Calculated properties

- Hf5Sn7O24 (P2, #3): r²SCAN+rVV10 bulk elastic modulus 198 GPa
- alpha-V2O5 (Pmmn): r²SCAN+U density ρ 3.38 g/cm³, energy relative to the most stable decomposition products 8 meV atom⁻¹; vs observed: density 3.35 g/cm³ (orthorhombic)
- IrAl3 (P63/mmc, #194): DFT (r2SCAN) bulk elastic modulus 165 GPa
- Pb15TiO17 (Pmm2, #25), ion: O, by: vacancy, directions: 1: a search for hops corrected in HSE06 (with a learned potential, which alone relaxed some or all structures) activation energy for oxygen migration by the vacancy mechanism along the most favourable path, calculated with HSE06 0.31 eV
- Cs2HfO3 (Cmcm, #63): hybrid DFT (HSE06) computed smallest valence-to-conduction band separation at the same k-point 5.45 eV
- VW (Cmmm, #65): DFT (r2SCAN) shear modulus μ 68 GPa, modulus of elasticity in tension 188 GPa
- KNbSe2 (P63/mmc, #194): hybrid DFT (HSE06) computed band gap E_g 1.23 eV
- La2Sc2O5 (Imma, #74): DFT (r2SCAN) net spin moment 0.00 μB per atom